DFT results

r²SCAN+rVV10//rev-vdW-DF2 run on reaction Rh(hfac)(CO)2* → Rh(hfac)(CO)* + CO* on Rh(111) precovered with 0.6 hfac per nm², 1.57 nm² cell, hfac: hexafluoroacetylacetonate (remark: the same calculation in rev-vdW-DF2 missed its lab check on clean surfaces' barriers; the slab's lower magnetic state isn't used) finished: activation barrier relative to the adsorbed reactant = 0.54 eV, energy of the activated complex relative to the reactant in the gas phase = -3.59 eV, ΔETS relative to the clean surface (gas-phase reference for both) = 0.22 eV